crystal & case & theory & result \\
\hline
(111) surface of silicon with every outermost atom terminated by a single hydrogen atom & etch step (*Si)2Si(OH)2 + H2O(g) → (*Si)Si(OH)3 + *SiH (H2O breaking the Si-Si back bond; once the site has reacted with 1 H2O), 1.15 nm² slab model & r²SCAN+rVV10 & Si-O distance at the transition state (a bond that the reaction forms) 1.81 Å; Si-H distance at the transition state (a bond that the reaction forms) 2.12 Å; oxygen–hydrogen separation in the transition state for the bond that breaks 1.03 Å; TS bond distance of the Si–Si bond cleaved in the reaction 3.21 Å \\
hydroxylated α-cristobalite SiO2(101) with 4.9 single silanols per nm² & etch step (*O)3SiF + H2O(g) → (*O)2SiF(OH) + *OH (H2O breaking the Si-O back bond), A = 1.63 nm² per surface cell & r²SCAN+rVV10 & Si-O separation at the saddle point (bond formed in the reaction) 1.79 Å; O-H separation at the saddle point (bond formed in the reaction) 1.26 Å; interatomic O-H distance in the activated complex (bond cleaved by the reaction) 1.16 Å; interatomic Si-O distance in the activated complex (bond cleaved by the reaction) 1.85 Å; ν_imag of the transition state (lower bound) 973 cm^-1 \\